Calculated properties

RbKSc2As2O(100) (I4mm, #107), 8.7 Å film by HSE06 => calculated band-gap energy 0.7 eV
Mg2AuSn (P4/mmm), Ni substituting for Au, 1 in 8 by r2SCAN (remark: doubtful) => average DOS within approximately ±0.4 eV of the Fermi level 0.310 states/eV per atom
Sc2Cu2Sn(101) (P4/mbm, #127), 7.8 Å film by HSE12s => calculated band-gap energy 0.0 eV
Cu6Zn (R-3), (10-11) surface, 12.7 Å film by LDA => average DOS within approximately ±0.2 eV of the Fermi level 0.303 states/eV per atom
CsGaBiH (P3m1, #156) by r2SCAN => Hill-averaged shear modulus GH 13.66 GPa, Young's modulus (Voigt–Reuss–Hill average) 34.31 GPa, C11 54.84 GPa, C12 16.88 GPa, C13 11.95 GPa, C33 29.93 GPa
YScAuAg(110) (F-43m, #216), 9.8 Å film by HSE06 => calculated band-gap energy 0.0 eV
Hg3InGa2Te3I3 (P31m, #157) by optB86b-vdW => calculated band-gap energy 0.7 eV
Ir4SnP11 (P1, #1), far pair by HSE06 => calculated width of the largest electronic gap close to EF 0.367 eV, calculated ε(lowest unoccupied) − ε(highest occupied) 0.000 eV
MgSc2In (Cmcm, #63), neutral scandium vacancy, 32-atom cell, from the pure elements by PET-OMat-S (machine-learned potential) => defect formation enthalpy ΔHf 1.3 eV
HfPt3S8 (C2/m, #12), 2D sheet, 1 layer by TASK => electron affinity χ 4.9 eV
Ba2AuCu(11-20) (R3m, #160), 9.1 Å film by r2SCAN => average DOS within approximately ±0.2 eV of the Fermi level 0.614 states/eV per atom
RbLiCdTe2 (I-4m2, #119) by MS-PBEl => volume per atom 34 Å³/atom
BaVNiAs2 (I-4m2, #119) by r2SCAN => average DOS within approximately ±0.4 eV of the Fermi level 0.501 states/eV per atom, DOS spin polarization near EF 40.23 %, max. atomic spin moment ms 1.618 Bohr magnetons
Ag2Cd3HgAl2S8 (Pm) by PET-OMat-S (machine-learned potential) => ΔEf -0.6 eV per atom
Sr2Cu4GaSn3 (P-4m2, #115) by optB88-vdW => average DOS within approximately ±0.4 eV of the Fermi level 0.432 states/eV per atom
Pt2CuGa3 (R-3c, #167) by r2SCAN => average DOS within approximately ±0.4 eV of the Fermi level 0.328 states/eV per atom